Calculated properties

Mg3Ru2Ga3 in P-62m, neutral v_Ru, pure-element reservoirs, 24-atom supercell by SCAN (remark: doubtful: it includes the strain energy of another functional's geometry) -> energy of formation 0.85 eV
InGa4AsSb4 (100) in Imm2, slab thickness = 4.3 Å by PET-MAD-S 1.6 (machine-learned potential) -> surface energy per unit area 0.47 J/m²